Calculations on SnSTe (No. 11) with rVV10 yield a computed bandgap energy of 0.00 eV.